Computed values

tetragonal BaTiO3 in P4mm; r2SCAN meta-GGA; density: 5.967 g/cm³; mean distance to the nearest neighbour: 2.085 Å; lattice constant a: 3.972 Å; lattice constant c: 4.113 Å; shortest distance from Ti to another atom: 1.821 Å [experiment: density = 6000 kg/m³, or 6 g/cm³ (tetragonal), a = 3.994, c = 4.038 Å (tetragonal, phase stable 263-397 K)]
intermetallic Hf3IrAu2Al3 in P-62m, 4 GPa; r2SCAN meta-GGA; change in volume: -2.293 %
titanium molybdenum carbide Ti2MoC2 in P-6m2; DFT (PBEsol); formation energy: -0.5 eV/atom
Ca2O6SbY in Fm-3m; DFT-LDA; hole mass (harmonic mean over directions): 1.321 m_e
Y4CuO7 in C2/m; DFT (PBEsol); bulk modulus: 142 GPa
intermetallic NbNi2 in I4/mmm; r2SCAN meta-GGA; volume: 13 Å³/atom
BaSrHfS4 in Cmmm, -0.5% biaxial strain in the (001) plane; BLYP (remark: doubtful); electron effective mass: 0.25 m_e
strontium aluminum niobium oxide Sr2AlNbO6 in P4/mmm; SevenNet-l3i5+D3(BJ) (machine-learned potential) (remark: without LO-TO splitting); highest zone-center phonon: 759 cm-1
ZrS3 in P21/m; HSE06+D3; calculated band gap: 2.0 eV [experiment: optical gap = 2.17 eV (monoclinic, single crystal, optical transmission)]
silver gallium selenide AgGaSe2 in P-4m2; PET-OMat-S (machine-learned potential); bulk modulus: 50 GPa [experiment: AgGaSe2 (chalcopyrite, I-42d): bulk modulus = 65 GPa]
CdPb5Se3Te3 in P3m1; DFT (PBEsol); hole mass (harmonic mean over directions): 0.198 m_e
intermetallic CrCo4Ga3 in P4/mmm, 16 GPa; DFT-LDA; volume: 10 Å³/atom
Ag6BiO8P in R3; r2SCAN meta-GGA; density: 7.153 g/cm³; mean distance to the nearest neighbour: 1.975 Å; lattice constant a: 8.778 Å; lattice constant c: 10.60 Å; mean distance from the P site to its 4 nearest neighbours: 1.556 Å
sodium cadmium bromide Na2CdBr4 in Cmmm, uniaxial strain ε = -0.75% along [001]; Hartree-Fock; median energy of the optical transitions: 16.66 eV
Mn3Sn2 in Pnma; mTASK; magnetic moment: 2.1 μB/atom
ClFO2 in Cc; HSE06+D3 (remark: doubtful); hole mass (harmonic mean over directions): 4.066 m_e
niobium bismuth sulfide Nb2BiS6 in C2/m, under biaxial strain of -1.5% in the (001) plane, other dimensions fixed; HSE06 hybrid DFT; density of states within about 0.2 eV of the Fermi level: 0.093 states/eV per atom
indium cobalt nickel selenide InCo4NiSe8 in F-43m; PET-OMat-S (machine-learned potential); lowest optical phonon at the zone centre (negative if imaginary): -37.03 cm⁻¹
intermetallic MnNi2 in P2_1/m; DFT (PBEsol); transverse speed of sound in a polycrystal: 3.129 km/s; elastic Debye temperature: 471.4 K
GaS2Se4Y3 in P1, +3.6% (001) biaxial strain; r2SCAN meta-GGA; longest distance from Ga to its first shell of neighbours: 2.440 Å; strain normal to the (001) plane: -3.018 %
Ga2O5Si in Pnma; HSE06 hybrid DFT; calculated smallest direct gap: 5.485 eV
BiP2Sc3 in P6_3/mmc, uniaxial strain ε = -1.5% along [0001]; r2SCAN meta-GGA (remark: doubtful: the average over energy may be far from the value at the Fermi level itself, and can even change the other way); density of states within about 0.4 eV of the Fermi level: 0.350 states/eV per atom
W3NbAl2N2 in P3m1; PET-MAD-S 1.6 (machine-learned potential); volume: 13 Å³/atom
titanium vanadium telluride Ti2VTe4 in P-1, under biaxial strain of +2.4% in the (001) plane, other dimensions fixed; PBEsol+DMFT; largest lasting moment of a d shell in the paramagnet: 2.618 μB; largest instantaneous moment of a d shell: 2.924 μB